DFT results

## Al4CdAsP3S (space group Pm)
HSE06 results
remark: doubtful: it includes the strain energy of another functional's geometry
E_mix (ref. CdAl4P4S and CdAl4As4S, both R3m): 2.266 meV per atom

## Al4CdAs2P2S (space group Pm)
MS0 results
remark: doubtful: it includes the strain energy of another functional's geometry
E_mix (ref. CdAl4P4S and CdAl4As4S, both R3m): 5.629 meV per atom